{"compound": "scandium gallium nitride Sc5Ga2N7", "space_group": "C2/m", "system": "neutral N vacancy defect (site 4 of 4), vs. pure elements, 42 atoms/cell", "method": "PET-OMat-S+D3(BJ) (machine-learned potential)", "E_form [eV]": 3.08}
{"compound": "In5GaP3As3", "space_group": "Cm", "system": "neutral As vacancy defect (site 2 of 3), vs. pure elements, 36 atoms/cell", "method": "HSE06", "remark": "doubtful: it includes the strain energy of another functional's geometry", "E_form [eV]": 3.26}
{"compound": "intermetallic ScRh4Ga3", "space_group": "Pmmm", "system": "neutral interstitial C atom, vs. pure elements, 32 atoms/cell", "method": "r²SCAN+rVV10+SOC", "remark": "doubtful: it includes the strain energy of another functional's geometry", "E_form [eV]": 3.42}
{"compound": "rubidium potassium selenide RbKSe5", "space_group": "Cm", "system": "neutral K vacancy defect, vs. pure elements, 28 atoms/cell", "method": "PBEsol", "E_form [eV]": 2.67}
{"compound": "palladium thallium selenide Pd3Tl2Se2", "space_group": "R-3m", "system": "neutral Tl vacancy defect (8-fold site), vs. pure elements, 28 atoms/cell", "method": "OFR2", "remark": "doubtful: it includes the strain energy of another functional's geometry", "E_form [eV]": 1.61}
{"compound": "Hf2Nb2CN3", "space_group": "P4/mmm", "system": "neutral Hf-on-Nb antisite, vs. pure elements, 32 atoms/cell", "method": "PET-OMAD-S (machine-learned potential)", "E_form [eV]": -1.45}
{"compound": "tungsten molybdenum selenide WMo2Se6", "system": "neutral Se-on-Mo antisite (site 1 of 2) in a sheet, vs. pure elements, 27 atoms/cell", "method": "PET-OMat-S (machine-learned potential)", "E_form [eV]": 4.65}
{"compound": "Pb2Cd2S3Te", "space_group": "Pm", "system": "neutral Cd vacancy defect (next to 3 S and 1 Te), vs. pure elements, 32 atoms/cell", "method": "LDA", "remark": "doubtful: it includes the strain energy of another functional's geometry", "E_form [eV]": 2.49}